DFT results

Calculations on Np₂Li₃RbS₆ [C2/m] with r²SCAN+rVV10 yield an E_hull of 93 meV per atom, a cohesive energy (E_coh) of 4.46 eV per atom, a ρ of 4.40 g/cc and a ΔE_f with SOC of -1.602 eV per atom.

With DFT (r2SCAN), we obtain for ZnV2O6 [P-1] an elastic constant C11 of 164 GPa, an elastic constant C12 of 64.3 GPa, an elastic constant C13 of 61.8 GPa, an elastic constant C22 of 190 GPa, an elastic constant C23 of 70.4 GPa and an elastic constant C33 of 181 GPa.

With DFT (r2SCAN), we obtain for CoFe₃W₂ [P6₃/mmc] a CIE 1976 lightness of 81, a colour parameter a* of 0.00, a b* value of 2 and a CIE 1976 a,b chroma of 2.

With hybrid DFT (HSE06), we obtain for AlCuO₂ [I-42d] a calculated minimum direct energy gap of 1.61 eV, a calculated band gap in the presence of spin-orbit coupling of 1.51 eV and a calculated smallest direct gap including spin–orbit coupling (SOC) of 1.57 eV.

Calculations on Ba4Ru3TaO12 [R-3m] with r²SCAN shifted to the HSE06 gap yield a n(E ⊥ c) at 589 nm of 2.48 and a refractive index n in the crystallographic c direction at λ = 589 nm of 1.78.

Calculations on C₁₄H₁₀Cl₂O₂ [P-1] with r²SCAN+rVV10 yield a mean C Bader volume of 9.8 Å³, a mean H Bader volume of 5.4 Å³, a mean O Bader volume of 14.9 Å³ and a mean Cl Bader volume of 30.4 Å³.

Calculations on CmHAt₂ [P6₃/mmc] with r²SCAN+rVV10 yield a V/N of 29 Å³ per atom.

With r²SCAN+rVV10, we obtain for C8H10Cl2N6Zn [C2/c] a m_h* along b of 3.2 m₀ and a m_h* (3° from a) of 4.1 m₀.

Calculations on C₁₃H₁₆N₄O₃ [P-1] with r²SCAN+rVV10 yield an energy separation between the two highest valence bands of 0.02 eV.

Calculations on In₁₂MgSr₃ [P4/mmm] with DFT (r2SCAN) yield a calculated VBM–CBM gap of 0.0 eV.

Calculations on Ga₂Pt₂NiFeTi₂ [P-4m2] with DFT (r2SCAN) yield a mean Ti Bader volume of 9.3 Å³, a mean Fe Bader volume of 13.0 Å³, a mean Ni Bader volume of 13.3 Å³, a mean Pt Bader volume of 21.0 Å³ and a mean Ga Bader volume of 12.5 Å³.

Calculations on Bi2Cu2O2TeSe [P4mm] with DFT (r2SCAN) yield a 4p-projected electron count per Se site in the occupied bands of 4.9 and an occupied Se 4p band center relative to the valence band maximum of -3.68 eV.

Calculations on IrNi₃Ca₂Ge₄ [P-4m2] with DFT (r2SCAN) yield a 4p-projected electron count per Ge site in the occupied bands of 3.2 and a mean energy of the filled germanium 4p states measured from the Fermi level of -3.59 eV.

With r²SCAN shifted to the HSE06 gap, we obtain for Ru₂Eu₅O₁₂ [C2/m] a n (λ = 589 nm, E at 41° to c) of 2.70, a refractive index at 589 nm in a direction 41° from the b axis of 3.11 and a principal refractive index at 589 nm (axis close to the bc-plane normal) of 3.21.

With hybrid DFT (HSE06), we obtain for UHfSe4 [C2/m] a calculated VBM–CBM gap of 1.6 eV.

With r²SCAN+rVV10, we obtain for RhY₆Te₅ [C2/m] a saturation magnetization of 0.031 T and a spin polarization at the Fermi level of -59 %.

Calculations on ThCr₂NaO₈ [I-4m2] with r²SCAN+U yield a hole effective mass in the ab plane of 6.4 m₀ and a c-axis hole effective mass of 45 m₀.

With r²SCAN+U, we obtain for Mn₅SO₁₂H₈ [P-1] an electron effective mass m_n* (density of states) of 0.47 m₀, an effective conduction band density of states (300 K) of 8.2e+18 cm⁻³, a ΔE to next CB (same spin) of 0.94 eV, a hole mass of 23 m₀, a hole density-of-states effective mass of 9.2 m₀ and an effective density of states in the valence band at room temperature of 7e+20 cm⁻³.

With DFT (r2SCAN), we obtain for Ga₉Mg₂La₃ [Immm] a mean La Bader volume of 23.6 Å³, a mean Mg Bader volume of 7.0 Å³ and a mean Ga Bader volume of 23.3 Å³.

Calculations on C11H8Cl4N3ORe [P-1] with r²SCAN+rVV10 yield an effective hole mass 25° away from the [110] direction of 5.0 m₀, an effective hole mass 20° away from the [1−1−1] direction of 11 m₀ and an effective hole mass 20° away from the [01−1] direction of 42 m₀.

With DFT (r2SCAN), we obtain for Ga₃Ir₄Sr₂Ge [P-4m2] a d_NN(Ir–Ga) of 2.50 angstrom, a d_NN(Ir–Ge) of 2.50 angstrom and a d_NN(Sr–Ir) of 3.25 angstrom.

With DFT (r2SCAN), we obtain for Y2NiGa3 [Cm] a Ni-site V_zz of -2.84 ×10²¹ V/m², a Ni-site field-gradient asymmetry parameter of 0.72, an abs(C_Q) for Ni of 11.1 MHz and a highest pure quadrupole resonance frequency of nickel of 6.01 MHz.

Calculations on GaNi₂ScCa [Imm2] with DFT (r2SCAN) yield a mean atoms-in-molecules (AIM) charge on Ca of 1.27 e, a mean atoms-in-molecules (AIM) charge on Sc of 1.48 e, a mean atoms-in-molecules (AIM) charge on Ni of -1.06 e and a mean atoms-in-molecules (AIM) charge on Ga of -0.65 e.

Calculations on AlPdSc₂ [Fm-3m] with DFT (r2SCAN) yield a 3d-projected electron count per Sc site in the occupied bands of 1.8, a mean energy of the filled scandium 3d states measured from the Fermi level of -2.04 eV, a 4d-projected electron count per Pd site in the occupied bands of 9.2, a mean energy of the filled palladium 4d states measured from the Fermi level of -3.51 eV, a 3p-projected electron count per Al site in the occupied bands of 2.7 and a mean energy of the filled aluminum 3p states measured from the Fermi level of -2.27 eV.

Calculations on NaTlInCl6 [P-31c] with r²SCAN+rVV10 yield a magnitude of the Tl spin magnetic moment with spin-orbit coupling of 0.29 μ_B.

With r²SCAN+rVV10, we obtain for SnNpCs₂Te₄ [P2/m] a Sn-site V_zz of 2.79 ×10²¹ V/m² and a Sn-site field-gradient asymmetry parameter of 0.16.

With DFT (r2SCAN), we obtain for AuIrTi [Cmcm] a maximum ρλ over the transport axes of 39.6 ×10⁻¹⁶ Ω m².

Calculations on potassium ferricyanide (K₃FeC₆N₆), 1M polytype with DFT (r2SCAN) yield an electron effective mass m_n* (density of states) of 7.4 m₀, an effective conduction band density of states (300 K) of 5.1e+20 cm⁻³, a ΔE to next CB (same spin) of 0.00 eV, a ΔE from CBM to opposite-spin CBM of 3.22 eV, a hole mass of 26 m₀ and a hole density-of-states effective mass of 11 m₀.

Calculations on Zn₂LaAsN [Cmcm] with DFT (r2SCAN) yield an abs(C_Q) for Zn of 20.0 MHz, a highest pure quadrupole resonance frequency of zinc of 5.97 MHz, an As-site V_zz of -17.7 ×10²¹ V/m², an As-site field-gradient asymmetry parameter of 0.94, an abs(C_Q) for As of 133 MHz and a highest pure quadrupole resonance frequency of arsenic of 75.8 MHz.

With DFT (r2SCAN), we obtain for YLuN₂ [R-3m] a r2SCAN E_g w/o SOC of 0.39 eV.

With r²SCAN+rVV10, we obtain for GaPSe₃S [P1] a Pugh's ductility index (B/G) of 1.54, a longitudinal sound velocity of 3.48 km s⁻¹, a S-wave velocity V_S of 2.06 km s⁻¹, an average sound speed v_avg of 2.28 km s⁻¹, a characteristic Debye temperature Θ of 232 K and a minimum lattice contribution to the thermal conductivity of 0.50 W/(m·K).

Calculations on 119Sn Mössbauer spectroscopy of Sn₆PdCa₂ [Amm2] with DFT (r2SCAN) yield a ⟨δ⟩ relative to CaSnO₃ or SnO₂ of 2.16 mm/s.